clean Ni(111) surface, surface Ni atom (bonded to 9 Ni, and to N of the adsorbate; 0.1 Å above the adsorbate-free surface's top heavy atom; one of 4 alike) beside the adsorbed product of the step N2H4 → NH2* + NH2* (N2H4 dissociates at its N-N bond), coverage 1.20 per nm² by r2SCAN+rVV10 (remark: the product may have lower forms) → shortest Ni–Ni bond length 2.44 Å, maximum Ni–Ni bond length 2.53 Å, surface–adsorbate Ni–N bond length 1.93 Å